Simulation summary

Task: estimate the GGA-PBEsol result for the band of the Si-B stretch of B bonded to two Cl and Si (mixed with the symmetric B-Cl stretch of Cl bonded to B; one mode per cell) at the reacting site after the step Si-H* + BCl3 → Si-BCl2* + HCl on H-terminated Si(100)-(2×1) (one H per dimer atom) (slab model with a cell area of 1.2 nm²) (remark: not checked against measurements; the product may have lower forms; rough, from few k-points).
Answer: IR intensity per cell summed over both in-plane directions 140 km/mol

Q: What does r²SCAN+rVV10 on r²SCAN geometries give for one impact of a neutral 5 eV H atom on adsorbate-free Ru(0001) (perpendicular incidence, nominal impact point 0.1 Å from the topmost Ru, incidence axis 0.10 Å from Ru in the top layer and 1.48 Å from Ru 2.0 Å below that layer, T<sub>s</sub> = 0 K, evaluated at the projectile's force maximum) (remark: not checked against measurements; one trajectory, not a mean; leaves out the loss to the electrons, which may be larger)?
A: The E<sub>pot</sub> relative to the resting slab plus the isolated projectile is 4.91 eV.

Q: What does ωB97X-D3(BJ) give for gaseous SeMe(SiH3) (name: methyl(silyl)selenium)?
A: The Se–C interatomic distance is 1.955 Å, the Se–Si interatomic distance is 2.255 Å and the C–Se–Si valence angle is 95 deg.

Task: estimate the RPBE + Boltzmann transport with electron-phonon scattering result for Heusler Cu<sub>2</sub>ZrAl (remark: the same calculation in r2SCAN missed its lab check on Hall coefficients for a constant mean free path).
Answer: low-field ordinary Hall constant at 295 K (positive if hole-like) -2.41 ×10⁻¹⁰ m³/C and μ<sub>Hall</sub> (T = 295 K, e-ph scattering only) 14 cm2/V·s

Task: estimate the CCSD(T)//ωB97X-D3(BJ) result for the gas-phase dissociative ionization e⁻ + B(OiPr)2 → B(OiPr) + OiPr⁺ (rearranged) + 2 e⁻ (remark: not checked against measurements).
Answer: thermodynamic energy threshold E<sub>thr</sub> at 0 K 9.32 eV

Q: What does RPBE-D3//r²SCAN+rVV10 give for H2O adsorbed on hydroxylated monoclinic ZrO2(-111), with 2.3 terminal OH, 2.3 bridging OH and 2.3 H2O per nm² (0.75 intact molecules per nm²) (remark: not checked against measurements)?
A: The E<sub>ads</sub> (negative for stable adsorption) is -0.77 eV.

Task: estimate the r²SCAN result for interstitial H near the interface of amorphous Hf0.5Zr0.5O2 on amorphous SiO2 (0.1 Å into the amorphous Hf0.5Zr0.5O2 from interface 1, bonded to 1 O at charge +1, bonded to 1 Hf at charge -1) (remark: one site in one model; includes a wider rearrangement of the stack; not converged with the cell's size; its depth differs with its charge; the same calculation in HSE06 missed its lab check).
Answer: Hubbard U of the defect level, U_eff, with q = 0 as the middle charge state -3.45 eV

Task: estimate the PBE0-D3(BJ)//ωB97X-D3(BJ) result for gaseous YCl2(SMe) (name: dichloro(methanethiolato)yttrium) (remark: not checked against measurements).
Answer: IE_v 9.26 eV, adiabatic ionisation potential (AIP) 8.54 eV, vertical electron affinity (VEA) 1.23 eV, EA (adiabatic) 1.35 eV and negative-ion vertical detachment energy 1.53 eV